HSE06 ΔSCF on r2SCAN+rVV10 geometries predicts that a surface O atom (bonded to H and Ga, and to Zn of the adsorbate; donating an H bond to O; 0.2 Å above the adsorbate-free surface's top heavy atom) beside intact adsorbed ZnMe2 on amorphous InGaZnO4 with 6.9 OH per nm² (coverage 0.86 per nm²) (remark: its lab check passed, but had no case like this; one small patch, and a learned potential made the glass; the surface is metastable, as it has a lower form) has a core-level O 1s binding energy (from the vacuum level of the adsorbate-free surface, calibrated to one measured line) of 536.59 eV and a core-level O 1s binding-energy shift (relative to the substrate's own line) of 2.05 eV.